LaHfTaO6 (P-31c, No. 163)
functional: r2SCAN meta-GGA
quadrupole coupling size (Hf): 883 MHz
highest NQR line (Hf): 189 MHz
field gradient Vzz (Ta): 6.61 ×10²¹ V/m²
field gradient's asymmetry (Ta): 0.00
quadrupole coupling size (Ta): 506 MHz
highest NQR line (Ta): 109 MHz